DFT results

compound, space group, theory, result
cesium zirconium nitride (CsZr4N5), R-3m, r2SCAN, G 91 GPa; Young's modulus E 229 GPa
Al6As4Se4Zn, I-42m, G0W0 with spin-orbit coupling, computed band gap E_g 2.91 eV